DFT results

Compound	Symmetry	Theory	Remark	Formation energy from the elements [eV atom⁻¹]
Mg2MnCdSeTe3	No. 6	MACE-MPA-0 (machine-learned potential)	not the ground state	-0.7
Sc2SnO	No. 194	MACE-MPA-0 (machine-learned potential)	-	-1.8
TiVPtSe6	No. 8	MS-B86bl	doubtful: it includes the strain energy of another functional's geometry	-0.7
Ta3Cr3Ge2	R32	r2SCAN	-	0.0
TiNb3Co8	P3m1	vdW-DF	doubtful: it includes the strain energy of another functional's geometry	-0.1
MgCd3S2Se2	No. 160	SevenNet-l3i5 (machine-learned potential)	-	-0.8
Hf2Pd2GaBi	No. 115	SCAN	doubtful: it includes the strain energy of another functional's geometry	-0.7
SmFeGe	No. 129	PET-OMat-S (machine-learned potential)	-	-0.5
Nb10Si6C	No. 162	PET-OMat-S (machine-learned potential)	-	-0.7
Hf3Nb2C4	No. 12	r2SCAN	-	-1.0
Ba2PbScTi2O9	No. 164	PBEsol	-	-2.9
Mo3S4Te2	No. 164	mBEEF	doubtful: it includes the strain energy of another functional's geometry	-0.4
LiLuCl4	I41/a	LDA	-	-2.3
MnRh5Ag2	No. 139	r2SCAN	not the ground state	0.0
SnGe2S4Te2	No. 8	r²SCAN+rVV10	-	-0.2
ScMnGe	No. 62	vdW-DF-cx	doubtful: it includes the strain energy of another functional's geometry	-0.6
MnPtPdCu	No. 216	r2SCAN	not the ground state	-0.4
TiGeSi2O8	No. 143	r2SCAN	-	-2.7
InB3P3As	No. 8	r2SCAN	-	0.0
HfTi2Se6	No. 12	SevenNet-l3i5 (machine-learned potential)	-	-1.0
Al5MoRh4	P4/mmm	SCAN	doubtful: it includes the strain energy of another functional's geometry	-1.1
V2CrMn3	No. 166	LDA	doubtful: it includes the strain energy of another functional's geometry	-0.1
In8As7Sb	No. 121	MACE-MPA-0 (machine-learned potential)	-	-0.2
FeNi7	P-6m2	HSE06	doubtful: it includes the strain energy of another functional's geometry	-0.1